Experiment gives unstrained Al2O3 (sapphire, R-3c) a band gap of 9.25 eV. We ran HSE06@PBE on corundum (Al2O3) (-2.4% biaxial strain parallel to (0001)) and found that its computed band gap is 8.17 eV. We ran AM05 on LiBS2 in R3m (at 8 GPa) and found that its computed band gap is 0.54 eV. When MnIr2Au in Pmm2, orthorhombic is calculated with GGA-PBEsol (remark: not the ground state), the computed band gap is 0.00 eV. When MgCdZn2O4 in P3m1, trigonal is calculated with GW (G₀W₀@PBE), the computed band gap is 1.19 eV. We ran HSE06@PBE on Ga3Al3NAs5 in Pmm2 (-0.8% biaxial strain in the (001) plane) and found that its computed band gap is 1.11 eV. We ran PBE+D3(BJ) on Hf2ZrS5Se in P3m1, trigonal (-0.75% biaxial strain parallel to (0001)) and found that its computed band gap is 0.26 eV. When SnWO5 in Pmm2, orthorhombic is calculated with revPBE, the computed band gap is 0.33 eV. We ran vdW-DF on Al2NI in P-6m2, hexagonal and found that its computed band gap is 0.00 eV. We ran RPBE on MgZnSnGeO6 in R3, rhombohedral and found that its computed band gap is 2.56 eV. When Mo2Co2NiSi4 in P3m1 (+3% biaxial strain in the (0001) plane, other dimensions held) is calculated with LAK, the computed band gap is 0.00 eV. When CdZn2Sc2O6 in R3m, rhombohedral is calculated with HSE06 hybrid DFT, the computed band gap is 2.69 eV. We ran PBE0@PBE on MgGeO2 in P4mm, tetragonal and found that its computed band gap is 3.00 eV. In experiments on unstrained GeO2 (rutile, P42/mnm), the band gap is 4.68 eV. We ran DFT-LDA on GeO2 in Cc, monoclinic (-1.5% biaxial strain parallel to (001)) and found that its computed band gap is 3.24 eV. When CdMg3O4 in P3m1 (+5.4% shear strain between [0001] and [11-20]) is calculated with r2SCAN meta-GGA, the computed band gap is 1.59 eV. We ran DFT-LDA on MgSnO2 in Imma and found that its computed band gap is 1.59 eV. We ran GGA-PBE on Zn5HgS3Te3 in P3m1, trigonal (remark: doubtful: the gap is so narrow that the bands may be crossed or inverted) and found that its computed band gap is 0.09 eV.